{"compound": "one H sitting in an O vacancy of amorphous In-Ga oxide having In:Ga = 1:1", "system": "N = 8 sites, environment 1 In + 2 Ga, mean", "method": "HSE06 hybrid DFT", "remark": "a learned potential made the glass; not checked against measurements; the RPA puts such levels lower in energy; some of its traps are shallow in r2SCAN, and may ionise in a larger cell", "(1+/1-) charge transition level below the CBM [eV]": -0.80, "thermodynamic transition level ε(+1/-1) measured downwards from the CBM, after any downhill hop in each charge state [eV]": -0.91}
{"compound": "F_O in amorphous In-Ga-Zn-O (In:Ga:Zn = 2:1:3)", "system": "where the host O atom was bonded to Zn at 2.16 Å and to In at 2.05, 2.28 and 2.29 Å", "method": "r2SCAN meta-GGA", "remark": "a learned potential made the glass; not checked against measurements; one site in one model; the ion has left its site, so it's more like an interstitial near a neutral vacancy; in a larger cell the conduction band may take its electrons", "(1+/1-) charge transition level below the CBM [eV]": -1.48}
{"compound": "+2 charge state of the peroxide created when holes self-trap in an amorphous InGaZnO4 model cooled at 270 K/ps", "system": "on atoms within a few Å of an O site at the top of the valence band, originally bonded to Zn at 1.84 Å, Ga at 1.89 Å, Zn at 1.92 Å", "method": "r2SCAN meta-GGA", "remark": "a learned potential made the glass; not checked against measurements, and a related check on crystals missed; one site in one model; the holes would rather be in the valence band", "(2+/0) charge transition level below the CBM [eV]": 1.44, "(2+/0) charge transition level above the VBM [eV]": -0.03}
{"compound": "O vacancy binding two H atoms in amorphous In-Ga-Zn-O (In:Ga:Zn = 3:2:1)", "system": "site-averaged value", "method": "r2SCAN meta-GGA", "remark": "a learned potential made the glass; not checked against measurements; the RPA puts such levels lower in energy", "(2+/0) charge transition level below the CBM [eV]": -0.87, "thermodynamic transition level ε(+2/0) measured downwards from the CBM, after any downhill hop in each charge state [eV]": -0.81}
{"compound": "H interstitial in amorphous In-Ga-O (In:Ga = 1:5)", "system": "mean across samples", "method": "r2SCAN meta-GGA", "remark": "a learned potential made the glass; not checked against measurements; the RPA puts such levels lower in energy", "(+1/-1) CTL below the CBM (minimum-energy site for each charge, hydridic H only at -1) [eV]": -0.70, "(+1/-1) charge transition level below the conduction band minimum, between the most stable site of each charge state [eV]": -0.56}
{"compound": "O-O dimer formed by self-trapped holes (peroxide, defect charge +2) in an amorphous oxide with cation ratio In:Ga:Zn = 2:1:2", "system": "on atoms within a few Å of an O site at the VBM, initially bonded to Zn (1.85 Å), Zn (1.90 Å) and In (2.11 Å)", "method": "HISS", "remark": "a learned potential made the glass; not checked against measurements, and a related check on crystals missed; one site in one model", "(2+/0) charge transition level below the CBM [eV]": 1.67, "(2+/0) charge transition level above the VBM [eV]": 1.63}
{"compound": "interstitial hydrogen in amorphous indium gallium zinc oxide (In:Ga:Zn = 1:4:1)", "system": "site-averaged value", "method": "HSE06 (relaxed in HSE06)", "remark": "a learned potential made the glass; not checked against measurements; the RPA puts such levels lower in energy; some of its traps are shallow in r2SCAN, and may ionise in a larger cell", "(1+/1-) charge transition level below the CBM [eV]": -0.31, "thermodynamic transition level ε(+1/-1) measured downwards from the CBM, after any downhill hop in each charge state [eV]": -0.33}
{"compound": "Bi on B's site in free-standing monolayer h-BN", "method": "dielectric-dependent range-separated hybrid r2SCAN", "remark": "the conduction band edge is a weakly bound state; such values missed their lab check", "(0/1-) charge transition level below the CBM [eV]": 1.20}
{"compound": "interstitial O2 in amorphous In-Ga-O (In:Ga = 1:2)", "system": "next to a void, where at charge 0 it settles as molecular O2 in the triplet state, both O atoms lacking bonds to metal cations", "method": "HSE06 (relaxed in HSE06)", "remark": "a learned potential made the glass; not checked against measurements, and a related check on crystals missed; one site in one model", "(0/1-) charge transition level below the CBM [eV]": 0.54}
{"compound": "interstitial H in amorphous In-Ga-Zn oxide (In:Ga:Zn = 1:3:2)", "system": "mean over sites", "method": "HSE06 (relaxed in HSE06)", "remark": "a learned potential made the glass; not checked against measurements; the RPA puts such levels lower in energy; some of its traps are shallow in r2SCAN, and may ionise in a larger cell", "(1+/1-) charge transition level below the CBM [eV]": -0.37, "thermodynamic transition level ε(+1/-1) measured downwards from the CBM, after any downhill hop in each charge state [eV]": -0.38}
{"compound": "oxygen vacancy in amorphous In–Zn–O (In:Zn = 5:1)", "system": "independent structural model 3 with 174 atoms", "method": "r2SCAN meta-GGA", "remark": "a learned potential made the glass; not checked against measurements; the RPA puts such levels lower in energy; corrected for the glass's own relaxation", "(+2/0) charge transition level below the conduction band minimum, between the most stable site of each charge state [eV]": -0.79}
{"compound": "interstitial hydrogen in amorphous indium gallium zinc oxide (In:Ga:Zn = 10:1:1)", "system": "site-averaged value", "method": "HISS", "remark": "a learned potential made the glass; not checked against measurements", "+1/-1 charge-state transition level measured downward from the CBM (non-hydride configurations excluded at -1) [eV]": -0.99}
{"compound": "Cl_O in amorphous In-Ga-Zn-O (In:Ga:Zn = 1:1:4)", "system": "O site, d(O–Zn) = 1.94, 1.99, 2.01, 2.02 Å in the pristine structure", "method": "r2SCAN meta-GGA", "remark": "a learned potential made the glass; not checked against measurements; one site in one model; may include the glass's own relaxation; in a larger cell the conduction band may take its electrons", "(1+/1-) charge transition level below the CBM [eV]": -1.10}
{"compound": "interstitial hydrogen in amorphous indium gallium zinc oxide (In:Ga:Zn = 1:2:1)", "system": "independent structural model 6 with 171 atoms", "method": "r2SCAN meta-GGA", "remark": "a learned potential made the glass; not checked against measurements; the RPA puts such levels lower in energy", "(+1/-1) CTL below the CBM (minimum-energy site for each charge, hydridic H only at -1) [eV]": -0.92, "(+1/-1) charge transition level below the conduction band minimum, between the most stable site of each charge state [eV]": -0.65}
{"compound": "Cl_O in amorphous In-Ga-Zn-O (In:Ga:Zn = 1:3:6)", "system": "where the host O atom was bonded to Zn at 2.15 Å and to In at 2.12, 2.29 and 2.41 Å", "method": "HSE06 (relaxed in HSE06)", "remark": "a learned potential made the glass; not checked against measurements; one site in one model; includes a lasting rearrangement of the glass", "(1+/1-) charge transition level below the CBM [eV]": 0.19}
{"compound": "interstitial O in amorphous In-Zn oxide (In:Zn = 1:2)", "system": "at a site where it rests at charge 0 as a peroxide ion, with O bonded to Zn at 2.00 Å, Zn at 2.07 Å, In at 2.24 Å, and O bonded to In at 2.19 Å, In at 2.51 Å", "method": "HISS", "remark": "a learned potential made the glass; not checked against measurements, and a related check on crystals missed; a single hole may be bound too weakly; one site in one model; a lower form of another sort isn't counted", "(0/1-) charge transition level below the CBM [eV]": 0.40, "(1-/2-) charge transition level below the CBM [eV]": 2.04, "(0/1-) charge transition level above the VBM [eV]": 2.64, "(1-/2-) charge transition level above the VBM [eV]": 1.00}